Substitutional Si on the C site at the Si core of the vacancy Frank partial in SiC (P63mc) (4H, 1/4[0001] Burgers vector, ⟨11-20⟩ line, (0001) fault, lowest core configuration found, one defect per 12.3 Å of dislocation line) was studied in HSE06 on r2SCAN geometries (remark: not checked against measurements), where its most stable charge state at the dislocation core with the Fermi level at mid-gap equals 0.00 e, its stable q (bulk site, E_F − E_V = E_g/2) equals 0.00 e and its +1/0 charge-state transition energy in the bulk crystal, away from the dislocation, referenced to the bulk valence band edge equals 0.28 eV.
Within HSE06 on r2SCAN geometries, Ga on the As sublattice at the Ga-terminated core of the 60° perfect dislocation in GaAs (F-43m) (Burgers vector 1/2⟨110⟩, line along ⟨110⟩, glide plane (111), core structure: glide set, with a 5/7 ring and a single period, one defect per 16.0 Å of line) (remark: not checked against measurements) is found to have a most stable charge state at the dislocation core with the Fermi level at mid-gap of -2 e, a stable q (bulk site, E_F − E_V = E_g/2) of -1 e, a +1/0 charge-state transition energy in the bulk crystal, away from the dislocation, referenced to the bulk valence band edge of 0.13 eV, a 0/-1 charge-state transition energy in the bulk crystal, away from the dislocation, referenced to the bulk valence band edge of 0.33 eV and a -1/-2 charge-state transition energy in the bulk crystal, away from the dislocation, referenced to the bulk valence band edge of 0.73 eV.